Computed values

At the transition-state theory on rev-vdW-DF2//r²SCAN+rVV10 (no better than guessing on published processes) level, the initial uptake of MoO2Cl2 with no inhibitor on Si(100)-(2×1), with one OH and one H on each dimer, and every OH on the same side of the row versus amorphous HfO2 with 6.7 OH per nm² (precursor at 10 Pa) (remark: this method missed its lab check on sticking probabilities; first steps on ideal surfaces, not a film's selectivity; one patch of a glass that a learned potential made; this approach missed its lab check on selectivity) shows a log10 of the uptake rate on hydroxylated Si over that on HfO2 (250 °C) of -3.7, a log10 of the uptake rate on hydroxylated Si over that on HfO2 (400 °C) of -3.9 and a log10 of the uptake rate on hydroxylated Si over that on HfO2 (550 °C) of -3.7.